{"formula": "WSi₂", "sg": "#139", "case": "vacancy-assisted bismuth migration, substituting for Si, as a complex with a vacant Si site", "xc": "r2SCAN", "Q_Bader(Bi), lowest-energy state [e]": -0.05, "μ(Bi) in the lowest-energy state [μB]": 0, "defect relaxation volume in the ground state [Å³]": 10.2, "d_min(Bi-W) in the lowest-energy configuration [Å]": 2.68, "d_min(Bi-Si) in the lowest-energy configuration [Å]": 2.83}
{"formula": "Cu", "sg": "#225", "case": "decohesion at a (111) layer of bismuth atoms substituting for copper, Bi in the uncleaved crystal, Bi areal density 6.03 nm⁻², i.e. 1 per 3 primitive 2D cells, uncharged cell, interlayer spacing 2.06 Å at the cut", "xc": "r2SCAN", "remark": "the guests by themselves already part the crystal", "partial charge on bismuth from Bader analysis [e]": 0.11, "shortest Bi-Cu interatomic distance [Å]": 2.805, "sheet-normal dilatation [Å]": 1.50}